Computed values

Formula	Symmetry	System	Functional	Result
tungsten ruthenium oxide (WRu3O8)	No. 65	-	MACE-MPA-0 (machine-learned potential)	lowest Γ-point phonon frequency excluding acoustic modes (imaginary reported as negative) 122.5 cm-1
hafnium zirconium nitride (HfZr2N3)	No. 164	-	PET-OMat-S (machine-learned potential)	lowest Γ-point phonon frequency excluding acoustic modes (imaginary reported as negative) 67.80 cm-1
monoclinic GaAlO3	-	+3.6% (010) biaxial strain	MACE-MPA-0+D3(BJ) (machine-learned potential)	lowest Γ-point phonon frequency excluding acoustic modes (imaginary reported as negative) 117.2 cm-1
Bi2Se2Te	-	two-dimensional structure, ε_biax = +1% in plane	MACE-MPA-0+D3(BJ) (machine-learned potential)	lowest Γ-point phonon frequency excluding acoustic modes (imaginary reported as negative) 40.98 cm-1
L10 FeNi	No. 123	uniaxial strain ∥ [110]: -1%	PET-OMat-S (machine-learned potential)	lowest Γ-point phonon frequency excluding acoustic modes (imaginary reported as negative) 199.8 cm-1
sodium tantalum nitride (NaTaN2)	No. 166	+4.5% (0001) biaxial strain	DFT (PBEsol)	lowest Γ-point phonon frequency excluding acoustic modes (imaginary reported as negative) -172.9 cm-1; average high-frequency dielectric constant 9.396; long-wavelength index of refraction (isotropic average) 3.065
MoSTe	No. 160	+3.6% (0001) biaxial strain	PET-OMat-S+D3(BJ) (machine-learned potential)	lowest Γ-point phonon frequency excluding acoustic modes (imaginary reported as negative) 165.4 cm-1
In2PAs	R3m	-	PET-OMat-S (machine-learned potential)	lowest Γ-point phonon frequency excluding acoustic modes (imaginary reported as negative) 47.54 cm-1
Al5PAs4	I-4	-4.5% biaxial strain in the (001) plane, other dimensions held	DFT (PBE)	lowest Γ-point phonon frequency excluding acoustic modes (imaginary reported as negative) 107.4 cm-1
β-Sn	-	+2% (001) biaxial strain	PET-MAD-S 1.6 (machine-learned potential)	lowest Γ-point phonon frequency excluding acoustic modes (imaginary reported as negative) 34.68 cm-1
zirconium tungsten germanide (ZrWGe2)	No. 187	-	PET-OMat-S (machine-learned potential)	lowest Γ-point phonon frequency excluding acoustic modes (imaginary reported as negative) 122.1 cm-1
h-ScN	P63/mmc	-	DFT (PBE)	lowest Γ-point phonon frequency excluding acoustic modes (imaginary reported as negative) 229.9 cm-1
lead silicide (Pb3Si5)	No. 160	-	PET-OMAD-S (machine-learned potential)	lowest Γ-point phonon frequency excluding acoustic modes (imaginary reported as negative) 28.46 cm-1
Pb2ScNbO6	Pmm2	-	MACE-MPA-0 (machine-learned potential)	lowest Γ-point phonon frequency excluding acoustic modes (imaginary reported as negative) -87.88 cm-1
CuPt-ordered GaAlAs2	-	-	DFT-LDA	lowest Γ-point phonon frequency excluding acoustic modes (imaginary reported as negative) 64.56 cm-1
Cs2AgCuO2	C2/m	-	DFT (PBEsol)	lowest Γ-point phonon frequency excluding acoustic modes (imaginary reported as negative) 21.23 cm-1
CaC2-type BaC2	-	-	rSCAN	lowest Γ-point phonon frequency excluding acoustic modes (imaginary reported as negative) 163.4 cm-1
L12 LuGa3	-	uniaxial strain ∥ [111]: +4.5%	r2SCAN meta-GGA	lowest Γ-point phonon frequency excluding acoustic modes (imaginary reported as negative) 81.77 cm-1
scandium indium nitride (Sc2InN3)	No. 71	-3.6% axial strain along [100] at fixed cross-section	DFT (PBE)	lowest Γ-point phonon frequency excluding acoustic modes (imaginary reported as negative) 142.2 cm-1; average high-frequency dielectric constant 9.379; long-wavelength index of refraction (isotropic average) 3.062
yttrium aluminum nitride (YAlN2)	No. 123	at the lattice parameters of YScN2	MACE-MPA-0 (machine-learned potential)	lowest Γ-point phonon frequency excluding acoustic modes (imaginary reported as negative) -403.1 cm-1
Al-Cd compound AlCd2	No. 139	at the lattice parameters of AlAu2	r2SCAN meta-GGA	lowest Γ-point phonon frequency excluding acoustic modes (imaginary reported as negative) 144.7 cm-1
K2Se	P63/mmc	at 0.5 GPa	DFT (PBE)	lowest Γ-point phonon frequency excluding acoustic modes (imaginary reported as negative) 30.27 cm-1
zirconium molybdenum oxide (ZrMoO4)	No. 4	-	PET-OMAD-S (machine-learned potential)	lowest Γ-point phonon frequency excluding acoustic modes (imaginary reported as negative) 135.3 cm-1
zinc-blende InAs	F-43m	+1% uniaxial strain along [111]	r2SCAN meta-GGA	lowest Γ-point phonon frequency excluding acoustic modes (imaginary reported as negative) 206.8 cm-1